DFT results

NbSnSe2S2 (P2/m) | PBE+D3(BJ) | density: 5.322 g/cc | mean nearest-neighbor separation: 2.556 Å | lattice constant a: 5.749 Å | lattice parameter b: 3.545 Å | c lattice constant: 6.639 Å | angle between the a and c axes of the conventional cell: 90.35 deg
BiSrSbO₆ (P312) | DFT (PBEsol) | density: 6.209 g/cc | mean nearest-neighbor separation: 2.083 Å | lattice constant a: 5.445 Å | c lattice constant: 5.357 Å | average distance from Bi to its 6 nearest neighbors: 2.118 Å | average distance from Sb to its 6 nearest neighbors: 2.011 Å
GeTiO₃ (R3̄) | DFT (PBEsol) | density: 4.011 g/cc | mean nearest-neighbor separation: 1.915 Å | lattice constant a: 4.980 Å | c lattice constant: 19.49 Å | average distance from Ge to its 6 nearest neighbors: 2.690 Å
Al₆ThLu (P6̄m2) | DFT (r2SCAN) | density: 5.901 g/cc | mean nearest-neighbor separation: 2.825 Å | lattice constant a: 6.363 Å | c lattice constant: 4.565 Å | average distance from Th to its 12 nearest neighbors: 3.152 Å | average distance from Lu to its 12 nearest neighbors: 3.135 Å
AlIn₄ScN₆ (Pm) | DFT (r2SCAN) | density: 7.219 g/cc | mean nearest-neighbor separation: 2.216 Å | lattice constant a: 5.574 Å | lattice parameter b: 3.223 Å | c lattice constant: 7.879 Å | angle between the a and c axes of the conventional cell: 90.03 deg
Mg4I3Br5 (Cm) | PBE+D3(BJ) | density: 4.142 g/cc | mean nearest-neighbor separation: 2.734 Å | lattice constant a: 13.56 Å | lattice parameter b: 7.884 Å | c lattice constant: 6.585 Å | angle between the a and c axes of the conventional cell: 92.37 deg
SnV₂GeH₂ (Pmm2) | DFT (PBEsol) | density: 7.213 g/cc | mean nearest-neighbor separation: 2.091 Å | average distance from Sn to its 12 nearest neighbors: 2.665 Å | average distance from Ge to its 12 nearest neighbors: 2.625 Å
CoSrO₂ (P3₁21) | DFT (LDA) | density: 5.418 g/cc | mean nearest-neighbor separation: 1.978 Å | lattice constant a: 5.422 Å | c lattice constant: 6.449 Å | average distance from Sr to its 14 nearest neighbors: 2.913 Å
Cd₄SrBaP₄ (C2/m) | DFT (PBEsol) | density: 5.539 g/cc | mean nearest-neighbor separation: 2.722 Å | lattice constant a: 16.48 Å | lattice parameter b: 4.344 Å | c lattice constant: 7.514 Å | angle between the a and c axes of the conventional cell: 117.1 deg
Na₃RbO₁₂ (I4̄2m) | DFT (PBE) | density: 2.478 g/cc | mean nearest-neighbor separation: 1.686 Å | lattice constant a: 8.337 Å | c lattice constant: 6.679 Å | average distance from Na to its 8 nearest neighbors: 2.651 Å | average distance from Rb to its 8 nearest neighbors: 3.024 Å
GeLuScTiO6 (R3) | DFT (LDA) | density: 6.097 g/cc | mean nearest-neighbor separation: 1.975 Å | lattice constant a: 5.237 Å | c lattice constant: 15.01 Å | average distance from Sc to its 6 nearest neighbors: 2.100 Å | average distance from Lu to its 6 nearest neighbors: 2.206 Å
InTlAg₂I₄ (I422) | DFT (PBEsol) | density: 6.851 g/cc | mean nearest-neighbor separation: 3.004 Å | lattice constant a: 8.201 Å | c lattice constant: 7.515 Å | average distance from Tl to its 14 nearest neighbors: 3.734 Å | average distance from In to its 14 nearest neighbors: 3.734 Å